DFT results

crystal  symmetry  functional  net moment [μB/atom]
Fe2PdP4O14  P21/c  r²SCAN+U  0.0
BiCaSr  P4/nmm  r²SCAN+rVV10  0.3
CoSO4  Cmcm  r²SCAN+U  0.0
V3O5F  C2/m  r²SCAN+U  0.4
TiCuBi2O6  P21/c  r2SCAN  0.0
Mn3W4  P6/mmm  r2SCAN  0.0
MnYNa2O4  C2/c  r²SCAN+U  0.0
AmAl2LaO6  Imm2  r2SCAN  0.6
MnAg4Cl6F  F-43m  r²SCAN+U+rVV10  0.3
OsAgSr2O6  P-1  r2SCAN  0.1
Ce2HSe2F  P-6m2  r2SCAN  0.3
SrVB2O6  P-1  r²SCAN+U  0.0
CaHfZn  P4/nmm  r2SCAN  0.0
Co3MnH4  Pm-3m  r2SCAN  0.9
Nb2Mn4Al3C3  C2/c  r2SCAN  0.0
Zn2Rh5U  I4/mmm  r2SCAN  0.1
Pu3Ba4O10  C2/m  r²SCAN+U  0.0
HgAg2K3F9  C2/m  r2SCAN  0.0
CrInTeO6  P-31c  r²SCAN+U  0.0
PuBr2F4  P-1  r²SCAN+rVV10  0.6
Sn3CoTe  P21  r²SCAN+rVV10  0.0
Al3MnHf3Si2  P-62m  r2SCAN  0.0
Ga2Co21B6  Fm-3m  r2SCAN  0.9
Ce2CaNa3S6  C2/m  r2SCAN  0.0